| formula | method | r2SCAN phonon thermal conductivity in the a direction at 300 K from Boltzmann transport theory [W/m·K] | lattice thermal conductivity along the b axis at 300 K (BTE, r2SCAN) [W/m·K] | κL along c at 300 K (r2SCAN-BTE) [W/m·K] | Λ50 at 300 K (phonon BTE, r2SCAN) [nm] | Tr(κL)/3 of the isotopically pure material at 300 K (BTE, r2SCAN functional) [W/m·K] | r2SCAN BTE 4ph share of heat-carrying phonon scattering at T = 300 K [%] |
|---|---|---|---|---|---|---|---|
| β-Zr2N2S | r²SCAN+rVV10 | 24.42 | 24.42 | 13.18 | 42.5 | 21.65 | 2.7 |